{"formula": "B₂NP", "sg": "P-6m2", "xc": "DFT-LDA", "bulk modulus [GPa]": 97}
{"formula": "PtMnF₆", "sg": "R-3", "xc": "DFT (PBE)", "remark": "not the ground state", "bulk modulus [GPa]": 24}
{"formula": "CoPtSi₂", "sg": "Pmc2₁", "xc": "PET-OMat-S (machine-learned potential)", "bulk modulus [GPa]": 183}
{"formula": "K₃Br₂I", "sg": "P-6m2", "xc": "DFT (PBEsol)", "bulk modulus [GPa]": 14}
{"formula": "Al₂Ga₃As₄P", "sg": "R3m", "xc": "DFT (PBE)", "bulk modulus [GPa]": 66}
{"formula": "HfTiS2Se2", "sg": "C2", "xc": "DFT (PBEsol)", "bulk modulus [GPa]": 13}
{"formula": "LiGa3", "sg": "Pm-3m", "case": "on the lattice of LuGa3", "xc": "r2SCAN meta-GGA", "bulk modulus [GPa]": 32}
{"formula": "Mg₂SrP₂", "sg": "P-3m1", "xc": "DFT (PBE)", "bulk modulus [GPa]": 54}
{"formula": "In₂PSb", "sg": "R3m", "xc": "PET-MAD-S 1.6 (machine-learned potential)", "bulk modulus [GPa]": 51}
{"formula": "Al₂In₂PSb₃", "sg": "Pmm2", "xc": "DFT (PBEsol)", "bulk modulus [GPa]": 53}
{"formula": "NiRu₅Ti₄", "sg": "P4/mmm", "xc": "MACE-MPA-0 (machine-learned potential)", "bulk modulus [GPa]": 219}
{"formula": "Ge-I", "xc": "GFN1-xTB (tight binding)", "bulk modulus [GPa]": 69, "observed": "bulk modulus = 77.8 GPa"}
{"formula": "NiTaSi", "sg": "F-43m", "xc": "r2SCAN meta-GGA", "bulk modulus [GPa]": 202}
{"formula": "Pb₂SnSe₂Te", "sg": "P-3m1", "xc": "SevenNet-l3i5 (machine-learned potential)", "bulk modulus [GPa]": 43}
{"formula": "Sc₂AgAu", "sg": "Fm-3m", "xc": "MACE-MPA-0 (machine-learned potential)", "bulk modulus [GPa]": 78}
{"formula": "Zn₆STe₅", "sg": "Cm", "xc": "PET-MAD-S 1.6+D3(BJ) (machine-learned potential)", "bulk modulus [GPa]": 53}
{"formula": "Y3ScRh4", "sg": "Im-3m", "xc": "PET-OMat-S (machine-learned potential)", "bulk modulus [GPa]": 112}
{"formula": "SnInNi₆", "sg": "P4/mmm", "xc": "MACE-MPA-0 (machine-learned potential)", "bulk modulus [GPa]": 161}
{"formula": "YScN2", "sg": "I41/amd", "xc": "PET-OMat-S (machine-learned potential)", "bulk modulus [GPa]": 172}
{"formula": "SnHfSi₂O₈", "sg": "Immm", "xc": "SevenNet-0 (machine-learned potential)", "bulk modulus [GPa]": 245}
{"formula": "AlTa", "sg": "P4/mmm", "xc": "PET-OMat-S (machine-learned potential)", "bulk modulus [GPa]": 153}
{"formula": "cubic perovskite YAlO3", "sg": "Pm-3m", "xc": "DFT (PBEsol)", "bulk modulus [GPa]": 216, "observed": "YAlO3 (GdFeO3-type perovskite, Pnma): bulk modulus = 192 GPa (isothermal, from high-pressure compression)"}
{"formula": "Ni₃Pt₂CoSi₆", "sg": "P4mm", "xc": "DFT (PBEsol)", "bulk modulus [GPa]": 198}
{"formula": "KAs₂", "sg": "Fd-3m", "xc": "MACE-MPA-0 (machine-learned potential)", "bulk modulus [GPa]": 52}